Computed values

r2SCAN gives CuPtCo2O4 [P2/c] (2 + 2 superlattice) an average nearest-neighbor distance around Pt (CN = 2) of 1.975 angstrom and an average nearest-neighbor distance around Cu (CN = 2) of 1.923 angstrom.